DFT-r2SCAN run on GaSc2GeO2 (P-4m2), spin-orbit: if heavy finished: electrical resistivity due to phonon scattering at 300 K in the direction of highest conductivity (r²SCAN plus any spin-orbit coupling correction) = 16.57 μΩ·cm, ρ_max/ρ_min over directions (r2SCAN, SOC-corrected where applicable) = 29.14, ρ_ph(77 K) from Ziman's formula (r2SCAN, with any SOC correction) = 4.21 μΩ·cm, phonon-limited TCR at 300 K (r2SCAN, including any SOC correction) = 0.362 % per K, electron transport relaxation time τ_tr at 300 K (Drude model, r2SCAN, incl. any SOC correction) = 5.4 fs, ω_p (r2SCAN + SOC correction, if any) = 6.08 eV
DFT-HSE06 run on MgMn4Be10As10 (C2/m), temperature: 300 finished: HSE06-BTE ratio of four-phonon to total scattering for heat-conducting modes at T = 300 K = 13.5 %, cutoff MFP giving half of the total lattice thermal conductivity at 300 K by the BTE with the HSE06 hybrid functional = 18.0 nm